Calculated properties

amorphous indium gallium oxide with an atomic In:Ga ratio of 1:5, O atom (of those within 4 Å) whose 1s level changes most at interstitial H (charge -1) by r2SCAN ΔSCF (remark: not checked against measurements; a learned potential made the glass; some sites include a lasting rearrangement of the glass; most sites probably have a lower form) => dispersion (1 s.d.) of oxygen 1s core-level shifts among 32 sites 0.40 eV
a-In–Ga–Zn–O with cation ratio In:Ga:Zn = 4:2:3, O atom (of those within 4 Å) whose 1s level changes most at an O vacancy holding one H (charge -1; with two electrons trapped on metals) by LAK ΔSCF on r2SCAN geometries (remark: not checked against measurements; a learned potential made the glass; most sites may ionize in a larger cell; some sites include a lasting rearrangement of the glass; most sites are probably less stable than at charge +1) => dispersion (1 s.d.) of oxygen 1s core-level shifts among 23 sites 0.54 eV
amorphous In-Ga-Zn oxide (In:Ga:Zn = 1:2:1), O atom (of those within 4 Å) whose 1s level changes most at an O vacancy holding one H (charge -1; with two electrons trapped on metals) by r2SCAN ΔSCF (remark: not checked against measurements; a learned potential made the glass; some sites may ionize in a larger cell; some sites aren't minima in HSE06; some sites include a lasting rearrangement of the glass; most sites are probably less stable than at charge +1) => dispersion (1 s.d.) of oxygen 1s core-level shifts among 28 sites 0.42 eV
a-In–Ga–Zn–O with cation ratio In:Ga:Zn = 2:1:2, O atom (of those within 4 Å) whose 1s level changes most at an O vacancy (charge +2) by r2SCAN ΔSCF (remark: not checked against measurements; a learned potential made the glass; some sites include a lasting rearrangement of the glass) => dispersion (1 s.d.) of oxygen 1s core-level shifts among 31 sites 0.46 eV
a-InGaZnO₄ (low density, 5.24 g/cc), O atom (of those within 4 Å) whose 1s level changes most at an O vacancy (charge +2) by r2SCAN ΔSCF (remark: not checked against measurements; a learned potential made the glass; some sites aren't minima in HSE06; most sites include a lasting rearrangement of the glass) => dispersion (1 s.d.) of oxygen 1s core-level shifts among 35 sites 0.54 eV
amorphous indium gallium oxide with an atomic In:Ga ratio of 2:1, O atom (of those within 4 Å) whose 1s level changes most at interstitial H (charge -1) by LAK ΔSCF on r2SCAN geometries (remark: not checked against measurements; a learned potential made the glass; some sites aren't minima in HSE06; some sites include a lasting rearrangement of the glass; most sites probably have a lower form) => dispersion (1 s.d.) of oxygen 1s core-level shifts among 32 sites 0.38 eV
amorphous indium zinc oxide with an atomic In:Zn ratio of 2:1, hydroxyl's O at interstitial H (charge +1) by r2SCAN ΔSCF (remark: a learned potential made the glass; some sites aren't minima in HSE06; some sites include a lasting rearrangement of the glass) => dispersion (1 s.d.) of oxygen 1s core-level shifts among 32 sites 0.33 eV
a-In–Ga–Zn–O with cation ratio In:Ga:Zn = 1:4:1, O atom (of those within 4 Å) whose 1s level changes most at an O vacancy holding one H (charge -1; with two electrons trapped on metals) by LAK ΔSCF on r2SCAN geometries (remark: not checked against measurements; a learned potential made the glass; some sites may ionize in a larger cell; some sites include a lasting rearrangement of the glass; most sites are probably less stable than at charge +1) => dispersion (1 s.d.) of oxygen 1s core-level shifts among 26 sites 0.52 eV
amorphous gallium zinc oxide with an atomic Ga:Zn ratio of 2:1, hydroxyl's O at an O vacancy holding two H (charge +2) by LAK ΔSCF on r2SCAN geometries (remark: a learned potential made the glass; some sites include a lasting rearrangement of the glass) => dispersion (1 s.d.) of oxygen 1s core-level shifts among 8 sites 0.49 eV